Calculated properties

crystal  space group  system  theory  result
Ti3Sn2S5Se5  P3m1  at 8 GPa  r²SCAN+SOC  density of electronic states g(E) within roughly 0.4 eV on either side of the Fermi level 0.225 states/eV per atom
Cd2C  No. 225  -  r²SCAN  density of electronic states g(E) within roughly 0.4 eV on either side of the Fermi level 0.113 states/eV per atom; maximum phonon frequency at Γ (simulation cell) 381.8 cm^-1
BaAuAs  No. 187  -  r²SCAN+D3(BJ)  density of electronic states g(E) within roughly 0.4 eV on either side of the Fermi level 0.184 states/eV per atom
IrIn  Pm-3m  -  r²SCAN+SOC  density of electronic states g(E) within roughly 0.4 eV on either side of the Fermi level 0.508 states/eV per atom